O vacancy near the amorphous Al2O3/amorphous In3GaZn2O8 interface, distance to interface 2 = 2.8 Å, in a-In3GaZn2O8, nearest neighbors 1 × Ga, 1 × In, 1 × Zn / TASK (remark: one site in one model; a metastable level in HSE06; the glass itself may hold the carrier; includes a wider rearrangement of the stack; not converged with the cell's size; the same calculation in HSE06 missed its lab check) / (+1/0) charge transition level above the VBM of amorphous In3GaZn2O8 1.52 eV
oxygen-vacancy–sulfur complex near the interface of an amorphous HfO2 film on amorphous In3GaZn2O8, in the amorphous HfO2, 0.1 Å away from interface 1 / r2SCAN (remark: one site in one model; the glass itself may hold the carrier; includes a wider rearrangement of the stack; the same calculation in HSE06 missed its lab check) / (+4/+2) charge transition level above the VBM of amorphous In3GaZn2O8 0.57 eV / (+2/0) charge transition level above the VBM of amorphous In3GaZn2O8 0.69 eV